Computed values

- Si in Fd-3m, Pd dopant on the Si lattice site at the Shockley partial with 90° between its line and Burgers vector, Burgers vector 1/6⟨112⟩, line along ⟨110⟩, glide plane (111), core structure: glide set, with the single-period reconstruction, one defect per 15.4 Å of line: r²SCAN (remark: this method missed its lab check) binding energy to the dislocation (positive if they attract, charge 0) 1.74 eV, binding energy to the dislocation (positive if they attract, charge -1) 1.76 eV
- ZnInGaO$_{4}$ in R3m, point defect Ag$_{Zn}$, ordered model, q = +1, n$_{def}$ = 1×10²⁰ cm⁻³, T = 300 K, BTE-RTA without phonon-carrier scattering: PBEsol (partly with r²SCAN force constants) + T-matrix and Boltzmann transport (remark: the same calculation in r2SCAN missed its lab check on dopants that give free carriers; the defect's scattering is probably a little low; the real, disordered material conducts heat much less well) phonon frequency (below which 50% of the heat is carried) 1.3 THz, phonon mean free path (below which 50% of the heat is carried) 210 nm
- gallium zinc oxide (amorphous, 1 Ga per 5 Zn), H atom (of a hydroxyl; nearest O at 0.971 and 2.36 Å; its O has Ga at 1.91 Å (which has 4 O), Zn at 2.08 Å (4 O), Zn at 2.18 Å (5 O)) at interstitial H (charge -1; as a hydroxyl; nearest metals Ga at 2.4 Å, Zn at 2.6 Å, Zn at 2.7 Å, Zn at 2.8 Å and Zn at 2.8 Å): r²SCAN (remark: such values missed their lab check, which had only other elements; a learned potential made the glass; metals trap two of the electrons, and in HSE06 such forms are almost never as stable as charge +1; includes a lasting rearrangement of the glass) quadrupole coupling C_Q of ²H 0.282 MHz, field-gradient asymmetry η 0.07
- Si$_{3}$H$_{8}$_ad → SiH$_{3}$SiH$_{2}$_ad + SiH$_{3}$_ad on O-precovered Mo$_{3}$Si(110) (Si-term., 17.0 O_ad/nm²), 1.35 nm² surface supercell: harmonic transition-state theory on rev-vdW-DF2 (remark: this method missed its lab check on clean surfaces' barriers; the surface itself rearranges; the layer rearranges into a lower form than its reference; an adsorbed state may be short-lived; it may split as it lands; the layer has a lower arrangement that the search missed; the program warned about an electronic state; counts from the reactant's rearranged layer; the top may be too high, as its layer is in a higher form than the reactant's; the search may have missed a lower arrangement of the layer; may include a further rebuilding of the surface; no saddle, and the path may rise further) log10 of the forward rate constant in s⁻¹ (200 °C) -17.1, log10 of the forward rate constant in s⁻¹ (300 °C) -11.6, log10 of the forward rate constant in s⁻¹ (400 °C) -7.8